Simulation summary

r2SCAN+rVV10 with PBEsol's Born charges and ε∞ gives TiO$_{2}$ in the rutile structure with Zn on 1 of the Ti sites and 1 O site left vacant in 12 formula units (lowest arrangement found, stress-free, space group Pm, the ideal rutile cell's axes a ≤ b, single domain at 0 K and fixed strain) (remark: this method missed its lab check; the cell is polar, so this may be a frozen ferroelectric's response; undoped rutile TiO2 comes out much too soft) a permittivity between fields of ±1 MV/cm (along c) of 208, a polarization induced by 1 MV/cm (along c, in the stiffer sense) of 17.24 μC/cm², an energy density stored at 1 MV/cm (along c, in the stiffer sense) of 6.97 J/cm³, a polarization induced by 1 MV/cm (along c, in the softer sense) of 19.38 μC/cm² and an energy density stored at 1 MV/cm (along c, in the softer sense) of 8.24 J/cm³.